Computed values

amorphous B0.61Al0.39O1.5
functional: r2SCAN+rVV10
remark: a learned potential made the glass
mass density: 2.362 g cm⁻³
Young modulus: 60.8 GPa
average number of nearest neighbors per cation: 3.67
average distance between bonded atoms: 1.588 Å
formation energy relative to the pure elements: -2.77 eV/atom

amorphous Si0.54La0.4Sr0.06OxNy (N/(N+O) = 0.1)
functional: r2SCAN+rVV10
remark: a learned potential made the glass
mass density: 4.436 g cm⁻³
Young modulus: 81.9 GPa
average number of nearest neighbors per cation: 5.45
average distance between bonded atoms: 2.184 Å
formation energy relative to the pure elements: -3.16 eV/atom

amorphous Zn55Ga34W11 oxide
functional: r2SCAN+rVV10
remark: a learned potential made the glass
mass density: 5.701 g cm⁻³
Young modulus: 85.5 GPa
average number of nearest neighbors per cation: 4.39
average distance between bonded atoms: 1.929 Å
formation energy relative to the pure elements: -1.85 eV/atom

amorphous Ge37Se13Te50
functional: r2SCAN+rVV10
remark: a learned potential made the glass
mass density: 5.251 g cm⁻³
Young modulus: 23.2 GPa
⟨CN⟩: 2.75
average distance between bonded atoms: 2.619 Å
formation energy relative to the pure elements: 0.00834 eV/atom